DFT results

According to TM, Ru₂CoNi₃ (P3m1, No. 156) has a magnetization M of 0.5 μB per atom.

At the DFT-HSE06 level, the (100) surface of Co2Ge3O8 (C2/m) (4.8 Å film) shows a magnetization M of 0.5 μB per atom.

At the DFT-PBEsol level, a (110) slab of PdNi₄ (about 9 Å thick ({100} on the underlying cubic axes)) shows a magnetization M of 0.6 μB per atom.

At the PBEsol+SOC level, a (110) slab of Rh₃CoGa₄ (P4/mmm, No. 123) (4.2 Å film) shows a magnetization M of 0.2 μB per atom.

According to DFT-PBEsol, a (110) slab of Cs₂CrF₆ (about 13 Å thick) has a magnetization M of 0.2 μB per atom.

According to r2SCAN+rVV10, a sheet of MnIrCl6 (C2) (1 layer) has a magnetization M of 0.5 μB per atom.

At the HSE12s level, a (110) film of Fe2CuAl3 (about 8 Å thick, with Ag for the outermost Cu) shows a magnetization M of 0.9 μB per atom.

At the rVV10 level, TiCo2Se3 (P21/m) shows a magnetization M of 0.4 μB per atom.

At the DFT-HSE06 level, Ti₃Cu₄Al₂ (P-3m1, No. 164) shows a magnetization M of 0.2 μB per atom.

According to TM, Fe12Ir2AlSn (P2/m) has a magnetization M of 2.0 μB per atom.

At the DFT-PBEsol level, Fe₅Sb₃As (Imm2, No. 44) shows a magnetization M of 0.8 μB per atom.

According to r2SCAN+rVV10, PtNi2 (Cmcm) has a magnetization M of 0.7 μB per atom.

According to DFT-r2SCAN, a (110) slab of CrIrGa₂ (Fm-3m, No. 225) (10.7 Å film) has a magnetization M of 0.9 μB per atom.

At the PBEsol+U level, the (10-10) surface of CsVI3 (P63/mmc) (13.8 Å film) (remark: not the ground state) shows a magnetization M of 0.6 μB per atom.

At the DFT-PBEsol level, a (010) slab of Co₅NiGa₆ (about 12 Å thick ({110} on the underlying cubic axes), with Fe for the outermost Co) shows a magnetization M of 0.3 μB per atom.

At the r2SCAN+rVV10 level, a (11-20) slab of LaIrCoO₆ (P312, No. 149) (7.6 Å film) (remark: doubtful: the run may have ended in a false, metastable or unconverged electronic or spin state) shows a magnetization M of 0.3 μB per atom.

At the optB88-vdW level, the (11-20) surface of WCo (R-3m) (6.7 Å film) shows a magnetization M of 0.4 μB per atom.

At the DFT-HSE06 level, a (11-20) slab of RbCrSe₂ (P-3m1, No. 164) (3.8 Å film) shows a magnetization M of 0.8 μB per atom.

At the SOGGA level, a (110) slab of Ti₂CoZn (P4/mmm, No. 123) (6.3 Å film) shows a magnetization M of 0.1 μB per atom.

At the TASK level, HNiOCl (R3m, No. 160) shows a magnetization M of 0.5 μB per atom.

At the vdW-DF-C09 level, Ru₂IrCo₄ (R3m, No. 160) shows a magnetization M of 0.8 μB per atom.

According to DFT-r2SCAN, a (110) slab of SrMnZrN₃ (P2₁/m, No. 11) (9.0 Å film) has a magnetization M of 0.4 μB per atom.

According to DFT-PBEsol, a (100) slab of Ni₅Ge (about 11 Å thick) has a magnetization M of 0.2 μB per atom.

At the PBEsol+SOC level, BaSrCuSi₂O₇ (P2₁, No. 4) shows a magnetization M of 0.1 μB per atom.

According to HISS, the (001) surface of NiAu2 (C2/m) (20.1 Å film) has a magnetization M of 0.3 μB per atom.

At the PBEsol+SOC level, the (10-11) surface of Mn3Sn2 (R-3m) (4.5 Å film) (remark: not the ground state; doubtful) shows a magnetization M of 0.8 μB per atom.

According to DFT-PBEsol, the (010) surface of Fe5Ir (Cmmm) (4.3 Å film) has a magnetization M of 2.6 μB per atom.

According to DFT-PBEsol, the (110) surface of Hf5MnRh4 (P4/mmm) (9.0 Å film) has a magnetization M of 0.1 μB per atom.

At the DFT-PBEsol level, the (101) surface of MnFe2F8 (I-42m) (8.7 Å film) (remark: not the ground state) shows a magnetization M of 1.2 μB per atom.

At the DFT-PBEsol level, a (10-10) slab of ordered TaW₄.₅Mo₀.₅ (about 8 Å thick ({211} on the underlying cubic axes), with Co for the outermost W) shows a magnetization M of 0.2 μB per atom.

According to DFT-PBEsol, the (11-20) surface of PtPdNi2 (R-3m) (8.0 Å film) has a magnetization M of 0.6 μB per atom.

According to r2SCAN+rVV10, Mg₂Cr₂O₇ (C2/m, No. 12) has a magnetization M of 0.2 μB per atom.